Simulation summary

| compound | symmetry | functional | result |
|---|---|---|---|
| Zn4PtSc | P6/mmm, #191 | r2SCAN meta-GGA | calculated band gap including spin-orbit coupling 0.00 eV |
| Pu2RbF7 | Cmmm, #65 | r2SCAN+U | dNN(Pu–F) 2.28 angstrom; dNN(Rb–F) 3.18 angstrom |